DFT results

BaMnP2 (space group P2_1/m) was studied in DFT (r2SCAN), where its formation enthalpy equals -0.94 eV per atom. AlPO4 (space group Fddd) (compare: structure) was studied in DFT (PBEsol), where its Eg (PBEsol) equals 5.73 eV. Experiment gives AlPO4 (phase not stated) an optical gap of 8.1 eV. TmNi2Al3 (space group P6/mmm) was studied in DFT (PBE) (remark: 4f levels left out), where its theoretical E_gap equals 0.00 eV. Within r2SCAN+rVV10, InP is found to have a total magnetic moment per atom of 0.00 μB/atom. Within r2SCAN+U+rVV10, TiVMo2O6 (space group R3) is found to have a maximum magnetic moment on an individual atom of 2.01 Bohr magnetons and a net magnetization of 0.00 T. Within DFT (r2SCAN), Lu2CuPS2 (space group R3m) is found to have a bulk modulus B of 87 GPa. Within DFT (PBE), BeB (space group Pm-3m) (without spin polarization) is found to have a volume of 6.9 Å³ per atom. Within DFT (r2SCAN), La2MnTiO6 (space group P2_1/c) is found to have a total magnetic moment per atom of 0.00 μB/atom. Within DFT (r2SCAN), Yb2Ga3Pb3 (space group Pmmm) is found to have a formation enthalpy of -0.35 eV per atom. Within mBJ, AgScP2Se6 (space group P-31c) is found to have a theoretical TB-mBJ direct–fundamental bandgap difference ΔEg of 0.04 eV. Within hybrid DFT (HSE06), N3S4Cl (space group Fmm2) is found to have a theoretical E_gap of 2.26 eV. BOF (space group Pnma) was studied in r2SCAN+D4, where its total magnetic moment per atom equals 0.00 μB/atom. As3O3Br3 (space group P-31m) was studied in r2SCAN+D4, where its formation enthalpy equals -0.86 eV per atom. VBr3 (space group C2/m) (double counting: following, kelvin: 600) was studied in PBEsol+DMFT at 600 K, paramagnetic, where its largest long-time local moment (z component, paramagnetic DMFT) equals 2.1 Bohr magnetons. Within DFT (r2SCAN), SrIn2Se4 (space group I422) is found to have a formation enthalpy of -1.17 eV per atom. Within DFT (r2SCAN), Pt2SeBr2 (space group I-4m2) is found to have a formation enthalpy of -0.37 eV per atom. BaCuGaH6 (space group P3m1) was studied in DFT (r2SCAN), where its volume equals 13.0 Å³ per atom. GaAlTe5 (space group I-4) was studied in r2SCAN+rVV10, where its total magnetic moment per atom equals 0.00 μB/atom. Within r2SCAN+rVV10, K3Cu3AlF12 (space group R-3m) is found to have a theoretical smallest valence-to-conduction band separation at the same k-point of 0.82 eV. Within DFT (r2SCAN), KCuSc2S4 (space group Cmcm) (remark: the crystal is unstable) is found to have a S release energy relative to solid S of 0.81 eV per S atom. Pb2PtI6 (space group P2_1/c) was studied in hybrid DFT (HSE06), where its theoretical smallest valence-to-conduction band separation at the same k-point equals 2.41 eV. Within r2SCAN+rVV10, PdS2Cl6 (space group C2/m) is found to have a formation enthalpy of -0.40 eV per atom. WOCl3 (space group P-42_1m) was studied in DFT (r2SCAN), where its density equals 4.32 g/cm^3, its energy above the lowest-energy combination of other phases equals -15 meV per atom and its crystal binding energy relative to isolated atoms equals 4.38 eV per atom. Within DFT (r2SCAN), LaEuAlO4 (space group I4mm) is found to have a density of 7.22 g/cm^3, an energy above the lowest-energy combination of other phases of 6 meV per atom and a crystal binding energy relative to isolated atoms of 6.45 eV per atom.